bilayer of α-In2Se3 (fourfold side up) on α-In2Se3 (fourfold side down) midway between AbBcA BaCcB and AbBcA CbAaC stacking, at +2% biaxial strain, sites lettered from the bottom, anions in capitals by HSE06-D3(BJ) on r²SCAN+rVV10 geometries (remark: not checked against measurements; sensitive to the layer spacing, which this method didn't relax) → energy measured from that of the AbBcA BaCcB stacking sequence 38.30 meV per unit cell